DFT results

Compound & System & Functional & Remark & O K-edge absorption intensity at the top of peak 1 of 3 (as a cross section) [Mb] & O K-edge XANES peak height (absolute cross section, 2nd of 3 peaks) [Mb] & O K-edge absorption cross section at the 3rd of 3 peaks [Mb] \\
\hline
InGaZnO$_4$ in the amorphous phase & O atom (neighbours Zn at 1.91 Å (which has 4 O), Zn at 2.06 Å (5 O), In at 2.15 Å (5 O), In at 2.35 Å (6 O); 1.79 Å from the defect) at an O vacancy (charge +2; the missing O was bonded to 1 In, 1 Ga and 1 Zn; nearest metals In at 2.1 Å, Ga at 2.3 Å, Zn at 2.4 Å, In at 3.0 Å and In at 3.4 Å), 1 eV broadening, energy scale calibrated to ZnO's measured peak & r²SCAN with half a core hole & not checked against measurements; a learned potential made the glass & 1.00 & 0.99 & 0.58 \\